First-principles data

Within LDA, CaSnF6 (space group Fm-3m) is found to have a lowest Γ-point phonon frequency excluding acoustic modes (imaginary reported as negative) of -26.60 cm-1, a relative permittivity ε_r (electronic contribution, averaged over directions) of 1.958, a directionally averaged long-wavelength refractive index of 1.399 and a n_e − n_o of 0.000.

IrPdCuGa (space group F-43m) (under biaxial strain of +2% in the (001) plane, other dimensions fixed) was studied in PBEsol, where its lowest Γ-point phonon frequency excluding acoustic modes (imaginary reported as negative) equals 127.6 cm-1.

Within r2SCAN, InGa4Al2P7 (space group R3m) is found to have a lowest Γ-point phonon frequency excluding acoustic modes (imaginary reported as negative) of 43.67 cm-1, an average κ_L at room temperature of 35.73 W m-1 K-1, a lattice contribution to the thermal conductivity normal to the c axis at room temperature of 42.30 W m-1 K-1 and a Tr(κ_L)/3 at room temperature with zero isotopic mass variance of 36.71 W m-1 K-1.

Within r2SCAN+rVV10, GeAs2Te4 (space group R-3m) (-2.4% uniaxial strain along [1-100]) is found to have a lowest Γ-point phonon frequency excluding acoustic modes (imaginary reported as negative) of -67.21 cm-1.

Within r2SCAN, TaNbAsP (space group Pc) (+0.5% biaxial strain in the (010) plane) is found to have a lowest Γ-point phonon frequency excluding acoustic modes (imaginary reported as negative) of 118.0 cm-1.

Within PBEsol, PbSi3C6 (space group Cm) (at 10 GPa) is found to have a lowest Γ-point phonon frequency excluding acoustic modes (imaginary reported as negative) of 99.27 cm-1.

Within r2SCAN, In5P2As3 (space group I-4m2) (with the lattice vectors of In5P2Sb3) is found to have a lowest Γ-point phonon frequency excluding acoustic modes (imaginary reported as negative) of 45.97 cm-1.

Within r2SCAN, VFeCoGa (space group F-43m) (+1.6% isotropic strain within the (001) plane) (remark: doubtful) is found to have a lowest Γ-point phonon frequency excluding acoustic modes (imaginary reported as negative) of 203.5 cm-1.

Heusler TaCo2Al (-2.25% axial strain along [110] at fixed cross-section) was studied in EAM (force field), where its lowest Γ-point phonon frequency excluding acoustic modes (imaginary reported as negative) equals 185.3 cm-1.

AgGaPH (space group P3m1) was studied in r2SCAN, where its lowest Γ-point phonon frequency excluding acoustic modes (imaginary reported as negative) equals -55.98 cm-1, its relative permittivity ε_r (electronic contribution, averaged over directions) equals 11.34 and its directionally averaged long-wavelength refractive index equals 3.368.

Within HSE06, Na3TeF (space group Pm-3m) (-0.8% biaxial strain in the (001) plane) is found to have a lowest Γ-point phonon frequency excluding acoustic modes (imaginary reported as negative) of 109.0 cm-1.

Within AM05, Sr2CuZn (space group R3m) (under uniaxial strain of +3.6% in the [11-20] direction) (remark: doubtful) is found to have a lowest Γ-point phonon frequency excluding acoustic modes (imaginary reported as negative) of 74.82 cm-1.